First-principles data

According to DD-PBE0 on HSE06 geometries, the S–S complex (S<sub>O</sub>–S<sub>O</sub>) in zinc monoxide (charge +1, spin 1/2, about Cs symmetry, nucleus: Zn with 3 O at 1.93 to 1.94 Å and 1 S at 2.34 Å, 2.34 Å from the atom with the most spin, mean of 2 alike) (remark: this charge is never the stable one) has a ⁶⁷Zn quadrupolar coupling constant C<sub>Q</sub> of 28.1 MHz and a net spin within the atom's Voronoi cell of 0.040 electrons.